Computed values

With LDA, we obtain for cubic MgMn2O4 (remark: doubtful: it includes the strain energy of another functional's geometry) an E_form of -2.1 eV atom⁻¹.
With r2SCAN, we obtain for Ta4AuC2P (space group P-6m2) an E_form of -0.7 eV atom⁻¹.
Calculations on rhombohedral Pd4B (space group R-3m) with PBEsol yield an E_form of -0.1 eV atom⁻¹.
With BEEF-vdW, we obtain for orthorhombic CrRu2ZnCd (space group Pmmn) (remark: doubtful: it includes the strain energy of another functional's geometry) an E_form of 0.1 eV atom⁻¹.
Calculations on cubic LiBC4N4 (space group P-43m) with PET-OMAD-S+D3(BJ) (machine-learned potential) yield an E_form of 0.0 eV atom⁻¹.
With PBEsol, we obtain for orthorhombic MgIr2O6 (space group Cmmm) an E_form of -1.3 eV atom⁻¹.
Calculations on orthorhombic Ru3Ni5 (space group Cmmm) with mBEEF (remark: doubtful: it includes the strain energy of another functional's geometry) yield an E_form of 0.2 eV atom⁻¹.
With SevenNet-l3i5 (machine-learned potential), we obtain for monoclinic Li2CrCl4 (space group C2/m) an E_form of -1.5 eV atom⁻¹.
Calculations on trigonal Mo2TaV3C4 (space group P-3m1) with HSE06 yield an E_form of -0.3 eV atom⁻¹.
With HSE06, we obtain for Cu2SnSeS2 (space group Cc) an E_form of -0.4 eV atom⁻¹.
Calculations on Zn2In2GaGe (space group P-1) (P-1 order with 67% unlike pairs) with r²SCAN+SOC (remark: doubtful: it includes the strain energy of another functional's geometry) yield an E_form of 0.1 eV atom⁻¹.
With MS0, we obtain for tetragonal YAu2Sn2 (space group P4/nmm) (remark: doubtful: it includes the strain energy of another functional's geometry) an E_form of -0.6 eV atom⁻¹.
Calculations on Mg3Zn3Se5Te (space group P3m1) with HSE06 (remark: doubtful: it includes the strain energy of another functional's geometry) yield an E_form of -1.1 eV atom⁻¹.
Calculations on trigonal W2MoO6 (space group P-31m) with RPA@r²SCAN yield an E_form of -1.8 eV atom⁻¹.
With r2SCAN, we obtain for orthorhombic V4Pd3Pt (space group Fmm2) an E_form of -0.3 eV atom⁻¹.
Calculations on orthorhombic AuGe4 (space group Ccce) with rSCAN yield an E_form of 0.3 eV atom⁻¹.